Computed values

Cs4AuICl2 in I4/mmm | r2SCAN+rVV10 | hole effective mass mh* in the (001) plane: 0.79 m0 | mh* along c: 3.3 m0
Co3 K8 O8 in C2/m, No. 12 | HSE06 hybrid DFT | calculated smallest direct gap: 3.57 eV